Calculated properties

| formula | space group | method | result |
|---|---|---|---|
| GeVZr | P4/nmm, no. 129 | r2SCAN meta-GGA | d_NN(V–Ge) 2.61 Å; d_NN(Zr–Ge) 2.76 Å |
| Eu2CrSnO6 | Fm-3m | r²SCAN+U | d_NN(Cr–O) 1.94 Å; d_NN(Sn–O) 2.01 Å; d_NN(Eu–O) 2.79 Å |
| H4MgNi4Pr | Pmn2_1, no. 31 | r2SCAN meta-GGA | d_NN(Ni–H) 1.62 Å; d_NN(Mg–H) 2.17 Å; d_NN(Pr–H) 2.39 Å |
| Cu2GaZn2 | C2/m, no. 12 | r2SCAN meta-GGA | minimum Zn–Zn interatomic distance 2.55 Å; d_NN(Cu–Zn) 2.59 Å; d_NN(Cu–Ga) 2.60 Å |
| AgAs2Ni | P-3m1, no. 164 | r2SCAN meta-GGA | d_NN(Ni–As) 2.41 Å; d_NN(Ni–Ag) 2.74 Å |
| Br4CdGaI | C2/m, no. 12 | r²SCAN+rVV10 | d_NN(Ga–Br) 2.27 Å; d_NN(Cd–Br) 2.65 Å; d_NN(Cd–I) 2.77 Å |
| Zn6GaAl5 | Cmmm | r2SCAN meta-GGA | d_NN(Zn–Al) 2.77 Å; d_NN(Ga–Al) 2.79 Å |
| Ca2MgNi4Sb3 | P-4m2, no. 115 | r2SCAN meta-GGA | d_NN(Ni–Sb) 2.46 Å; d_NN(Mg–Ni) 2.55 Å; d_NN(Ca–Sb) 3.24 Å |
| AgIn6Sr2 | C2/m, no. 12 | r2SCAN meta-GGA | d_NN(Ag–In) 2.85 Å; d_NN(Sr–In) 3.45 Å |
| Bi2La4N2P | C2/m, no. 12 | r²SCAN+rVV10 | d_NN(La–N) 2.25 Å; d_NN(La–P) 2.92 Å; minimum Bi–Bi interatomic distance 2.97 Å |
| plutonium(III) chloride | P6_3/m, no. 176 | r²SCAN+U | d_NN(Pu–Cl) 2.91 Å |
| Ca(OH)Cl·4H2O | P-1, no. 2 | r²SCAN+rVV10 | d_NN(O–H) 0.97 Å; d_NN(H–Cl) 2.13 Å; d_NN(Ca–O) 2.37 Å |
| Cu2GeSSe2 | Imm2, no. 44 | r2SCAN meta-GGA | d_NN(Cu–S) 2.26 Å; d_NN(Ge–Se) 2.37 Å |
| In2PbS4 | Pnma, no. 62 | r2SCAN meta-GGA | d_NN(In–S) 2.56 Å; d_NN(Pb–S) 2.96 Å |
| B12HfNb8 | Immm, no. 71 | r2SCAN meta-GGA | minimum B–B interatomic distance 1.81 Å; d_NN(Nb–B) 2.37 Å; d_NN(Hf–B) 2.47 Å |
| GdPuH2I4 | P-6m2 | r²SCAN+rVV10 | d_NN(Gd–H) 2.34 Å; d_NN(Pu–H) 2.34 Å; d_NN(Gd–I) 3.15 Å; d_NN(Pu–I) 3.18 Å |
| Ce4N3O | Cmmm, no. 65 | r2SCAN meta-GGA | d_NN(Ce–N) 2.52 Å; d_NN(Ce–O) 2.55 Å |
| MnTa2 | Cmcm, no. 63 | r2SCAN meta-GGA | d_NN(Ta–Mn) 2.62 Å |
| B2Co13Y3 | P6/mmm, no. 191 | r2SCAN meta-GGA | d_NN(Co–B) 2.05 Å; minimum Co–Co interatomic distance 2.38 Å; d_NN(Y–B) 2.89 Å; d_NN(Y–Co) 2.89 Å |
| silver(I) tricyanomethanide | Ima2, no. 46 | r²SCAN+rVV10 | d_NN(C–N) 1.16 Å; minimum C–C interatomic distance 1.39 Å; d_NN(Ag–N) 2.12 Å |
| Sc2Pd3 | Cmcm | r2SCAN meta-GGA | d_NN(Sc–Pd) 2.67 Å |
| Cu2LaP2 | I4/mmm, no. 139 | r2SCAN meta-GGA | d_NN(Cu–P) 2.35 Å; d_NN(La–P) 3.13 Å |
| CaO5Sn2 | Cmcm, no. 63 | r2SCAN meta-GGA | d_NN(Sn–O) 2.00 Å; d_NN(Ca–O) 2.18 Å |
| TeY2Zn | Cmcm, no. 63 | r²SCAN+rVV10 | minimum Zn–Zn interatomic distance 2.77 Å; d_NN(Y–Zn) 3.04 Å; d_NN(Y–Te) 3.06 Å |
| La5PSi3 | P6_3/mcm, no. 193 | r2SCAN meta-GGA | d_NN(La–P) 2.89 Å; d_NN(La–Si) 3.19 Å |
| Mn3CoAl4 | P4/mmm | r2SCAN meta-GGA | d_NN(Co–Al) 2.44 Å; d_NN(Mn–Al) 2.64 Å |
| HfPu3Rb4S8 | R-3m, no. 166 | r²SCAN+rVV10 | d_NN(Hf–S) 2.60 Å; d_NN(Pu–S) 2.80 Å; d_NN(Rb–S) 3.26 Å |
| Ca5GaAl4Si5 | P-6m2 | r2SCAN meta-GGA | d_NN(Ga–Si) 2.41 Å; d_NN(Al–Si) 2.42 Å; d_NN(Ca–Al) 3.13 Å; d_NN(Ca–Si) 3.16 Å |
| BiCuIrO6 | Pc | r²SCAN+U | d_NN(Ir–O) 1.89 Å; d_NN(Cu–O) 1.95 Å; d_NN(Bi–O) 2.10 Å |
| Sc6Ge2PSe3 | C2/m | r2SCAN meta-GGA | d_NN(Sc–P) 2.65 Å; d_NN(Sc–Ge) 2.66 Å; d_NN(Sc–Se) 2.77 Å |
| La3Zn4Sn4 | Immm | r2SCAN meta-GGA | d_NN(Zn–Sn) 2.57 Å; d_NN(La–Sn) 3.40 Å; d_NN(La–Zn) 3.42 Å |
| Ca2Cu4P5Pd2 | I4/mmm, no. 139 | r2SCAN meta-GGA | minimum P–P interatomic distance 2.21 Å; d_NN(Cu–P) 2.39 Å; d_NN(Pd–P) 2.44 Å; d_NN(Ca–P) 3.05 Å |